First-principles data

According to r2SCAN meta-GGA, Ag3PSe4 (space group Pmn21) has an average Ag vibrational frequency ωav of 70 1/cm, an average P vibrational frequency ωav of 347 1/cm and an average Se vibrational frequency ωav of 140 1/cm.
At the r2SCAN meta-GGA level, BaNi₂S₄ (barium nickel sulfide) (space group P2₁/m) shows an average Ba vibrational frequency ωav of 82 1/cm, an average Ni vibrational frequency ωav of 211 1/cm and an average S vibrational frequency ωav of 271 1/cm.
At the r2SCAN meta-GGA level, BN (space group F-43m) shows an average B vibrational frequency ωav of 881 1/cm and an average N vibrational frequency ωav of 833 1/cm.
According to r2SCAN meta-GGA, KCrSe₂ (potassium chromium selenide) (space group R3̄m) has an average K vibrational frequency ωav of 126 1/cm, an average Cr vibrational frequency ωav of 211 1/cm and an average Se vibrational frequency ωav of 145 1/cm.
According to r2SCAN+rVV10, Sr₂BiGaS₅ (strontium bismuth gallium sulfide) (space group Cmc2₁) has an average Sr vibrational frequency ωav of 110 1/cm, an average Bi vibrational frequency ωav of 85 1/cm, an average Ga vibrational frequency ωav of 177 1/cm and an average S vibrational frequency ωav of 219 1/cm.
At the r2SCAN meta-GGA level, Ba3SrSn2 (space group Ibam) shows an average phonon frequency ⟨ω⟩ of 75 1/cm, a Debye temperature from the mean phonon frequency of 145 K, a largest phonon DOS gap of 0 1/cm, a vibrational zero-point energy of 14.0 meV atom⁻¹ and a cV(298 K) of 0.200 J/g·K.
According to r2SCAN meta-GGA, Au3SnP7 (space group P21/m) has an average phonon frequency ⟨ω⟩ of 233 1/cm, a Debye temperature from the mean phonon frequency of 447 K, a largest phonon DOS gap of 29 1/cm, a vibrational zero-point energy of 43.4 meV atom⁻¹ and a cV(298 K) of 0.259 J/g·K.
At the r2SCAN+rVV10 level, KPrTe₂ (potassium praseodymium telluride) (space group R3̄m) shows an average K vibrational frequency ωav of 112 1/cm, an average Pr vibrational frequency ωav of 97 1/cm and an average Te vibrational frequency ωav of 92 1/cm.